Calculated properties

binary-encounter-Bethe (BEB) theory on G0W0 levels//ωB97X-D3(BJ) predicts that gaseous W(NtBu)2(NMe2) (name: bis(tert-butylimido)(dimethylamido)tungsten) (remark: not checked against measurements) has a total electron-impact ionization cross section at 50 eV of 41.3 Å², a total electron-impact ionization cross section at 70 eV of 43.3 Å², a total electron-impact ionization cross section at 100 eV of 41.9 Å², a total electron-impact ionization cross section at 200 eV of 32.9 Å², a total electron-impact ionization cross section at 500 eV of 19.2 Å² and a total electron-impact ionization cross section at 1000 eV of 11.6 Å².

HSE06 + a hydrogenic model with r²SCAN's band mass gives Mg on Ga's site in GaAlSb2 (P-4m2) (an ordered alloy) (remark: spin-orbit coupling matters here, and is left out; not checked against measurements) a transition level above valence band (0/-1) of 0.02 eV and a transition level below conduction band (0/-1) of 1.07 eV.

rev-vdW-DF2 gives one Pd adatom on adsorbate-free wurtzite ZnO(10-10) (prior to any reaction with the substrate) (remark: the same calculation in r2SCAN+rVV10 missed its lab check) a binding energy against the free atom (positive if bound) of 1.96 eV.

HSE06 ΔSCF on r²SCAN geometries gives Mg at the Al position complexed with Zr at the Al position in aluminum nitride (charge 0, atom: Zr with 5 N at 1.99 to 2.90 Å, part of the defect) (remark: such values missed their lab check, which had only other elements) a core-level Zr 3d binding-energy shift (relative to Zr on Al's site at charge +1) of -0.64 eV.